Calculated properties

Task: estimate the TM result for Pu2Pt2In in P4/mbm (remark: not the ground state).
Answer: density of states within about 0.2 eV of the Fermi level 2.070 states/eV per atom, spin polarisation near the Fermi level 71.95 % and largest spin moment on one atom 4.981 μB

Task: estimate the AM05 result for the (010) surface of monoclinic FeBi<sub>2</sub>HfO<sub>6</sub> in P2<sub>1</sub>/c, No. 14 (9.0 Å thick film).
Answer: largest spin moment on one atom 3.571 μB

Q: What does r²SCAN give for the (110) surface of cubic ScIrBi in F-43m, No. 216 (11.3 Å thick film)?
A: The work function is 3.97 eV.

Q: What does HSE give for the (10-10) surface of hexagonal YIrBi in P-62m, No. 189 (13.1 Å thick film)?
A: The calculated band gap is 0.00 eV.

Task: estimate the r²SCAN result for a neutral missing copper atom (V<sub>Cu</sub>) (site 3 of 3) in monoclinic Mg<sub>2</sub>ScCu<sub>9</sub> in C2/m, No. 12 (relative to the pure elements, supercell of 36 atoms).
Answer: defect formation energy 1.13 eV

Q: What does r²SCAN give for a neutral missing gallium atom (V<sub>Ga</sub>) (site 2 of 2) in monoclinic Ga<sub>2</sub>B<sub>3</sub>N<sub>5</sub> in Cm, No. 8 (relative to the pure elements, supercell of 30 atoms)?
A: The defect formation energy is 4.85 eV.

Q: What does rVV10 give for neutral interstitial fluorine (F<sub>i</sub>) in rhombohedral In<sub>4</sub>GaN<sub>5</sub> in R3m, No. 160 (30-atom simulation cell)?
A: The net spin moment of the cell is 1 μB and the largest spin moment on one atom is 0.541 μB.

Q: What does TASK give for a two-dimensional (2D) nanosheet of monoclinic Ga<sub>6</sub>Te<sub>5</sub>Se in Cm, No. 8 (layer number N = 1) (remark: doubtful)?
A: The ionization energy is 5.24 eV.

Task: estimate the HISS result for cadmium incorporated on the aluminum sublattice (Cd<sub>Al</sub>) in tetragonal CaZn<sub>4</sub>Al<sub>2</sub> in I4/mmm, No. 139 (1/8 substitution).
Answer: density of states within about 0.4 eV of the Fermi level 0.305 states/eV per atom

Task: estimate the HSE result for the (010) surface of orthorhombic Ga<sub>5</sub>Ge in Cmmm, No. 65 (11.9 Å thick film).
Answer: calculated band gap 0.00 eV

Task: estimate the SG4 result for monoclinic Sn<sub>2</sub>Ge<sub>2</sub>Si<sub>3</sub>C in Pm, No. 6.
Answer: density of states within about 0.4 eV of the Fermi level 0.136 states/eV per atom

Task: estimate the HSE result for aluminum incorporated on the gallium sublattice (Al<sub>Ga</sub>) in trigonal In<sub>2</sub>GaAs<sub>2</sub>Sb in P-3m1, No. 164 (1/4 substitution).
Answer: density of states within about 0.4 eV of the Fermi level 0.372 states/eV per atom